Computed values

- Ar (100)/CuInS2 (101) heterojunction: r2SCAN+rVV10 with HSE06 band edges band offset VBM(Ar) − VBM(CuInS2) -5.27 eV, band offset CBM(Ar) − CBM(CuInS2) 3.95 eV
- MgAl2O4 (110)/Ba2MgWO6 (110) heterojunction: r2SCAN+rVV10 with HSE06 band edges band offset VBM(MgAl2O4) − VBM(Ba2MgWO6) 0.214 eV, band offset CBM(MgAl2O4) − CBM(Ba2MgWO6) 3.20 eV
- Ba4Ta2O9 (10-10)/LaInO3 (001) heterojunction: r2SCAN+rVV10 with HSE06 band edges band offset VBM(Ba4Ta2O9) − VBM(LaInO3) 0.855 eV, band offset CBM(Ba4Ta2O9) − CBM(LaInO3) 2.11 eV
- SrCO3 (001)/Ba3Nb2O8 (01-12) heterojunction, lattice match 2: r2SCAN+rVV10 with HSE06 band edges band offset VBM(SrCO3) − VBM(Ba3Nb2O8) 0.0520 eV, band offset CBM(SrCO3) − CBM(Ba3Nb2O8) 0.264 eV
- cubic ZrO2 (110)/GeS (001) heterojunction: r2SCAN+rVV10 with HSE06 band edges band offset VBM(ZrO2) − VBM(GeS) -2.38 eV, band offset CBM(ZrO2) − CBM(GeS) 0.931 eV
- Ba5Nb4O15 (0001)/ZnO (11-20) heterojunction: r2SCAN+rVV10 with HSE06 band edges band offset VBM(Ba5Nb4O15) − VBM(ZnO) -0.639 eV, band offset CBM(Ba5Nb4O15) − CBM(ZnO) 0.940 eV
- SnO (001)/Pb2OClF (010) heterojunction: r2SCAN+rVV10 with HSE06 band edges band offset VBM(SnO) − VBM(Pb2OClF) 2.76 eV, band offset CBM(SnO) − CBM(Pb2OClF) -0.331 eV
- P-4m2 HgCdTe2(112) [zincblende (110)] on P-3m1 HfS2(0001): r2SCAN+rVV10 with HSE06 band edges band offset VBM(HgCdTe2) − VBM(HfS2) 1.52 eV, band offset CBM(HgCdTe2) − CBM(HfS2) 0.105 eV